DFT results

| compound | symmetry | method | mass density [g cm⁻³] | formation energy with respect to competing phases [meV atom⁻¹] | E_coh [eV/atom] |
|---|---|---|---|---|---|
| K3NaFe2O8 | P-3m1 | r2SCAN | 2.92 | -7 | 4.09 |